Compound & Symmetry & System & Method & Remark & Surface energy per unit area [J m-2] \\
\hline
orthorhombic InS & Pnnm, orthorhombic & (010) slab, thickness t = 10.7 Å & PBE & doubtful: it includes the strain energy of another functional's geometry & 0.6 \\